Calculated properties

Task: estimate the HSE06 on r2SCAN geometries result for a Zn atom (neighbours O at 1.92, 1.99, 2.01 and 2.25 Å; nearest metal Zn at 3.04 Å; 3.04 Å from the defect) at an O vacancy (charge +2; the missing O was bonded to 1 In, 1 Ga and 2 Zn; nearest metals Zn at 1.8 Å, Zn at 1.8 Å, Ga at 2.7 Å, In at 3.0 Å and Zn at 3.0 Å) in InGaZnO<sub>4</sub> (amorphous, quench rate = 3 K/ps) (remark: such values missed their lab check; a learned potential made the glass; includes a lasting rearrangement of the glass).
Answer: QCC C_Q for Zn-67 30.9 MHz and quadrupolar asymmetry parameter η<sub>Q</sub> 0.79